First-principles data

Q: What does HSE06-D3(BJ)//r²SCAN+rVV10 give for the reaction O-Hf(NEtMe)3* + HCOOH → O-Hf(NEtMe)2(O2CH)* + HNEtMe (co-reactant's ligand exchange; following O-H* + Hf(NEtMe)4 → O-Hf(NEtMe)3* + HNEtMe; the grafted Hf is bonded to one O and one OH of the surface) on OH-terminated α-cristobalite SiO2(101), 4.9 single SiOH/nm² (surface supercell of 1.63 nm²) (remark: r2SCAN+rVV10 missed its lab check on barriers; a higher saddle may lie on the way; a lower path may exist; other bonds change too; the saddle may be that of another motion)?
A: The reverse activation energy from the adsorbed products is 1.43 eV.